Task: estimate the DFT-r2SCAN result for Ge2Si3 in C2/m (-1% biaxial strain in the (001) plane).
Answer: volume 20.8 Å³/atom